* BaLiSb (P6_3/mmc), gap: HSE06, wavelength: 450, period: 123, width: 37, height: 185: Meep, on r2SCAN with the gap of HSE06 extinction ratio of the wire-grid polariser at a wavelength of 450 nm 31.4 dB, wire-grid transmittance T at λ = 450 nm 64 %